Compound, Symmetry, Theory, Result
Sc3Al5O12, "Ia-3d, No. 230", r2SCAN meta-GGA, ρ 3.86 g/cm³; energy relative to the most stable decomposition products 27 meV per atom; cohesive energy Ec 6.69 eV atom⁻¹
Ni3In2Al2, "I4/mmm, No. 139", r2SCAN meta-GGA, ρ 7.48 g/cm³; cohesive energy Ec 4.06 eV atom⁻¹; total DOS at the Fermi energy 0.406 per eV per atom